compound & space group & system & method & remark & result \\
\hline
Co$_{2}$NiZnN & P4/mmm, #123 & - & HSE & - & formation energy per atom -0.16 eV atom⁻¹ \\
SrYAl$_{4}$ & I$\bar{4}$m2, #119 & - & r²SCAN & - & unit-cell parameter a 4.368 angstrom; cell parameter along the c axis 15.63 angstrom; density ρ 3.168 g/cm³; mean nearest-neighbour distance 2.801 angstrom \\
CsNa$_{2}$H$_{2}$F & Immm, #71 & - & AFQMC & - & cohesion energy 2.601 eV atom⁻¹ \\
TiBiS$_{2}$ & P$\bar{6}$m2, #187 & - & r²SCAN & - & lowest q = 0 optical phonon frequency ν$_{opt}$ (minus sign if imaginary) 46.50 1/cm \\
In$_{2}$Ga$_{3}$P$_{4}$As & R3m, #160 & - & GGA-PBEsol & doubtful: the gap is so narrow that the bands may be inverted & hole eff. mass (directional harmonic avg.) 0.141 m_e \\
K$_{2}$ZnO$_{2}$ & I4/mmm, #139 & - & GGA-PBEsol & - & G$_{H}$ 14.96 GPa; Hill-averaged Young's modulus 39.03 GPa; elastic constant C$_{11}$ 46.16 GPa; elastic constant C$_{12}$ 18.72 GPa; elastic constant C$_{13}$ 22.60 GPa \\
KRhS$_{2}$ & P$\bar{3}$m1, #164 & - & PET-OMat-S (machine-learned potential) & - & elastic constant C$_{44}$ 28.64 GPa; isotropic Poisson ratio (VRH) 0.267; longitudinal acoustic velocity (polycrystalline average) 5.239 km s⁻¹; isotropic aggregate V$_{S}$ 2.953 km s⁻¹; θ$_{D}$^el 356.6 K \\
SnSi5C6 & Pmm2 & - & GFN1-xTB (tight binding) & - & hole eff. mass (directional harmonic avg.) 0.790 m_e; G$_{H}$ 123.6 GPa; Hill-averaged Young's modulus 306.5 GPa; isotropic Poisson ratio (VRH) 0.240; theoretical Vickers hardness (H$_{v}$, empirical model) 18.66 GPa \\
BaPbTe$_{2}$ & R$\bar{3}$m, #166 & - & GGA-PBEsol & - & V/N 37.6 A^3/atom \\
AlPd$_{2}$ & I4/mmm, #139 & lattice fixed to that of AlAu$_{2}$ & HSE & - & DOS within ~0.2 eV of E$_{F}$ 0.339 states/eV per atom; Fermi-surface average of v$_{F}$ 9.021 10⁵ m/s \\
SrRuNiO$_{6}$ & P312, #149 & - & GGA-PBEsol & - & DOS within ~0.2 eV of E$_{F}$ 0.554 states/eV per atom; spin polarization P close to the Fermi level 62.20 %; G$_{H}$ 30.18 GPa; Hill-averaged Young's modulus 82.57 GPa; elastic constant C$_{11}$ 197.4 GPa; elastic constant C$_{12}$ 115.4 GPa \\
Mo6CuAg & Pm-3 & - & r²SCAN & - & theoretical band-gap energy 0.00 eV \\
LaPtSi$_{3}$ & I4mm, #107 & - & PET-OMAD-S (machine-learned potential) & - & lowest q = 0 optical phonon frequency ν$_{opt}$ (minus sign if imaginary) 95.41 1/cm \\
MgHf$_{2}$Au$_{3}$ & P4/mmm, #123 & at 5 GPa & HSE & - & lowest q = 0 optical phonon frequency ν$_{opt}$ (minus sign if imaginary) 56.16 1/cm \\
Ti$_{2}$Rh & I4/mmm, #139 & - & SG4 & without LO-TO splitting & highest-frequency Γ mode without LO–TO splitting 349 1/cm \\
Nb3Ir & Pm-3n & +1% biaxial strain in the (001) plane, other dimensions held & MACE-MPA-0 (machine-learned potential) & without LO-TO splitting & highest-frequency Γ mode without LO–TO splitting 228 1/cm \\
VRu2Si & Fm-3m & - & GGA-PBEsol & not the ground state & DOS within ~0.2 eV of E$_{F}$ 0.842 states/eV per atom; Fermi-surface average of v$_{F}$ 2.019 10⁵ m/s; spin polarization P close to the Fermi level 70.26 %; maximum site-projected spin moment 0.793 Bohr magnetons \\
Zr$_{2}$Co$_{2}$Sn & Cmmm, #65 & - & MACE-MPA-0 (machine-learned potential) & - & bulk modulus K 108 GPa \\
Zr3V3SiAs2 & P-62m & - & GGA-PBEsol & - & formation energy per atom -0.84 eV atom⁻¹ \\
MgSc$_{2}$HfO$_{6}$ & R3, #146 & - & r²SCAN & - & formation energy per atom -3.62 eV atom⁻¹ \\
Ti$_{6}$Ni$_{4}$InGa & I4/mmm, #139 & - & GGA-PBEsol & - & V/N 14.4 A^3/atom \\
MgCdTe2 & R3m & -2% uniaxial strain along [0001] & r²SCAN & - & strain energy per atom 2.202 meV per atom; uniaxial stress (+ tensile, − compressive) -0.975 GPa \\
KRbSnCl$_{6}$ & P3m1, #156 & - & PET-MAD-S 1.6 (machine-learned potential) & - & formation energy per atom -1.72 eV atom⁻¹ \\
ZrAg2 & I4/mmm & - & r²SCAN & - & V/N 18.8 A^3/atom \\
ZrSn2S2Se4 & C2/m & at 0.5 GPa & HSE06+D3(BJ) & - & theoretical band-gap energy 0.79 eV \\
NaGeP & P3m1, #156 & - & PET-MAD-S 1.6+D3(BJ) (machine-learned potential) & - & formation energy per atom -0.37 eV atom⁻¹ \\
Sn3TiS7Te & P3m1 & - & HSE06+D3(BJ) & doubtful: it includes the strain energy of another functional's geometry & formation energy per atom -0.70 eV atom⁻¹ \\
WPtRh & I4mm, #107 & - & GGA-PBEsol & without LO-TO splitting & highest-frequency Γ mode without LO–TO splitting 228 1/cm \\
SiSSe & C2/m, #12 & - & RS-DDH & - & theoretical band-gap energy 4.14 eV \\
Ca$_{2}$Pd$_{4}$SiGeSb$_{2}$ & Amm2, #38 & - & HSE & - & V/N 20.3 A^3/atom \\
B$_{4}$N$_{2}$PAs & R3m, #160 & uniaxial strain ∥ [0001]: -1.5%, transverse dimensions constant & GGA-PBEsol & - & DOS within ~0.2 eV of E$_{F}$ 0.037 states/eV per atom; strain energy per atom 3.668 meV per atom; uniaxial stress (+ tensile, − compressive) -8.828 GPa \\
Ga$_{6}$As$_{5}$Sb & P$\bar{4}$m2, #115 & - & r²SCAN & - & formation energy per atom -0.40 eV atom⁻¹ \\